First-principles data

r2SCAN+rVV10 predicts that ThTaN3 (space group Pnma) has a G of 142 GPa and an E of 361 GPa.

DFT-r2SCAN predicts that D019 MoCo3 has a G of 121 GPa and an E of 310 GPa.

r2SCAN+rVV10 gives Cs2PbHgTe4 (space group I-42m) a G of 9 GPa and an E of 24 GPa.

DFT-PBE gives ScCrC2 (space group P6_3/mmc) a G of 133.2 GPa and an E of 330 GPa.